Compound; Space group; System; Method; Remark; Harmonic mean of the directional hole effective masses [m_e]
Y6WS12; R-3; -2.4% biaxial strain parallel to (0001); GLLB-SC; -; 0.656
CsTlZn2Sb2; P-3m1; -; DFT (r2SCAN); -; 0.380
CaMgPH; R-3m; -; MS-B86bl; -; 0.442
half-Heusler TiPtGe; F-43m; applied [001]–[110] shear of +1.2%; DFT (LDA); -; 0.663
CdZrSi2O7; C2; -; DFT (r2SCAN); -; 2.154
cobalt(II) niobate; C2/m; -; DFT (r2SCAN); doubtful: the run may have ended in a false, metastable or unconverged electronic or spin state; 8.993
CrVO4-type indium orthovanadate; -; +2% biaxial strain parallel to (001); DFT (PBEsol); doubtful; 1.957
LaMnSbO6; P312; under an applied pressure of 9 GPa; PBEsol+U; doubtful; 3.112